Simulation summary

PbTiS3 [P4mm] | PET-OMAD-S (machine-learned potential) | volume: 22 Å³ per atom